thermal ALD of RhAl on Al/Rh-terminated RhAl(110) from [RhCl(PF3)2]2, then Al(CH3)3, doses: 10 Pa for 2 s then 100 Pa for 10 s, with 5 s purges by a mean-field microkinetic model on RPBE//rev-vdW-DF2 (worse than guessing on published processes) (remark: this model missed its lab check; growth from the precursor alone may be false; saturation is unsure, as dense layers rebuild the surface; self-limited growth, off the film's composition, with solid C favoured; not yet steady) => net Al growth per cycle (100 °C) 0.00 atoms/nm², net Rh growth per cycle (100 °C) 0.27 atoms/nm²
RuAl film grown by thermal ALD from successive Ru<sub>3</sub>(CO)<sub>12</sub>, Al(CH<sub>3</sub>)<sub>3</sub> and H<sub>2</sub> exposures, in that order, on Al-terminated RuAl(100), doses: 10 Pa for 2 s then 100 Pa for 10 s then 100 Pa for 10 s, with 5 s purges by a mean-field microkinetic model on RPBE//rev-vdW-DF2 (worse than guessing on published processes) (remark: this model missed its lab check; growth from the precursor alone may be false; the model has no sink for the precursor's carbon, so any that stays limits growth; no growth of RuAl, with solid C favoured; that may be false, as this functional puts deposition too far uphill) => net Al growth per cycle (100 °C) 0.00 atoms/nm², net Ru growth per cycle (100 °C) 0.00 atoms/nm², net Al growth per cycle (200 °C) 0.00 atoms/nm², net Ru growth per cycle (200 °C) 0.00 atoms/nm², net Al growth per cycle (300 °C) 0.00 atoms/nm², net Ru growth per cycle (300 °C) 0.00 atoms/nm²
IrAl-on-IrAl(110) thermal ALD (Al/Ir-terminated starting surface, IrF6 pulse, then AlCl3 pulse, then H2 pulse), doses: 10 Pa for 2 s then 100 Pa for 10 s then 100 Pa for 10 s, with 5 s purges by a mean-field microkinetic model on RPBE//rev-vdW-DF2 (worse than guessing on published processes) (remark: this model missed its lab check; saturation is unsure, as dense layers rebuild the surface; no growth of IrAl; that may be false, as this functional puts deposition too far uphill; not yet steady) => net Al growth per cycle (100 °C) -0.075 atoms/nm², net Ir growth per cycle (100 °C) 0.00 atoms/nm²
thermal ALD of CoAl on Al/Co-terminated CoAl(110) from Co(iPr-amd)2, then Al(CH3CH(CH2)CH3)3, doses: 10 Pa for 2 s then 100 Pa for 10 s, with 5 s purges, iPr-amd: N,N'-diisopropylacetamidinate by a mean-field microkinetic model on r2SCAN+rVV10//rev-vdW-DF2 (worse than guessing on published processes) (remark: this model missed its lab check; the precursor already loosens a ligand as it lands; the model has no sink for the precursor's carbon, so any that stays limits growth; the precursor may be bound too weakly, as this method favours another spin; the slab's lower magnetic state isn't used; no growth of CoAl, with solid C favoured; that may be false, as this functional puts deposition too far uphill) => net Al growth per cycle (100 °C) 0.00 atoms/nm², net Co growth per cycle (100 °C) 0.00 atoms/nm², net Al growth per cycle (400 °C) 0.00 atoms/nm², net Co growth per cycle (400 °C) 0.00 atoms/nm²
Al<sub>3</sub>Ti film grown by thermal ALD from successive Ti(CH<sub>3</sub>)Cl<sub>3</sub>, AlI<sub>3</sub> and H<sub>2</sub> exposures, in that order, on Al-terminated Al<sub>3</sub>Ti(110), doses: 10 Pa for 2 s then 100 Pa for 10 s then 100 Pa for 10 s, with 5 s purges by a mean-field microkinetic model on rev-vdW-DF2 (worse than guessing on published processes) (remark: this model missed its lab check; the model has no sink for the precursor's carbon, so any that stays limits growth; saturation is unsure, as dense layers rebuild the surface; no growth of Al3Ti; that may be false, as this functional puts deposition too far uphill) => net Al growth per cycle (100 °C) 0.00 atoms/nm², net Ti growth per cycle (100 °C) 0.00 atoms/nm²
thermal ALD of TiAl on Al-terminated γ-TiAl(110) from Ti(N(CH3)2)4, then AlH3(N(CH3)3), doses: 10 Pa for 2 s then 100 Pa for 10 s, with 5 s purges by a mean-field microkinetic model on RPBE//rev-vdW-DF2 (worse than guessing on published processes) (remark: this model missed its lab check; the model has no sink for the precursor's carbon, so any that stays limits growth; some by-products' volatility is assumed; saturation is unsure, as dense layers rebuild the surface; the cycles deposit an excess of the co-reactant's metal; the co-reactant alone keeps depositing its own metal) => net Al growth per cycle (300 °C) 17 atoms/nm², net Ti growth per cycle (300 °C) 0.00 atoms/nm², net Al growth per cycle (400 °C) 570 atoms/nm², net Ti growth per cycle (400 °C) 0.00 atoms/nm²